Simulation summary

bilayer of α-In2Se3-type In2Te3 (fourfold side down) on α-In2Se3-type In2Te3 (fourfold side up) with its upper layer shifted 5/12 of the cell's long diagonal from AcBbA AbBcA stacking, sites lettered from the bottom, anions in capitals, AcBbA BcCaB is at 1/3 by r²SCAN+rVV10 (remark: not checked against measurements; a layer's own planes slip at some shifts, so it may keep its form only by symmetry) → ΔE relative to AcBbA BcCaB stacking 11.22 meV per unit cell, vdW gap d_vdW (atomic plane to atomic plane) 3.442 Å, change in electrostatic potential from the bottom vacuum to the top vacuum -23.0 mV